Computed values

We ran r2SCAN meta-GGA on an O atom (bonded to 2 Ga and 1 Zn; 3.02 Å from the defect) at an O vacancy holding one H (charge +1; as H on metal; the missing O was bonded to 2 In and 2 Ga; nearest metals Ga at 1.8 Å, In at 2.1 Å, Ga at 2.3 Å, In at 2.5 Å and In at 3.6 Å) in amorphous InGaZnO4 cooled from the melt at 270 K/ps (remark: such values missed their lab check; a learned potential made the glass) and found that its quadrupole coupling C_Q of ¹⁷O is 5.04 MHz and its field-gradient asymmetry η is 0.84.